When an isolated sheet of BrNZn2 (-2% in-plane biaxial strain) is calculated with LDA (remark: without LO-TO splitting), the highest zone-center phonon frequency is 641 cm-1.